Calculated properties

Calculations on a surface Rh atom (bonded to 9 Rh, and to As of the adsorbate; 0.1 Å above the adsorbate-free surface's top heavy atom) beside intact adsorbed AsH3 on uncovered (111) face of rhodium (coverage 1.01 per nm²) with r2SCAN on r2SCAN+rVV10 geometries (remark: at best metastable, as a reacted form is lower) yield an atoms-in-molecules (AIM) charge on Rh in the ground state of -0.13 e and a QTAIM charge of Rh in the presence of the core hole, including the hole's charge of -0.22 e.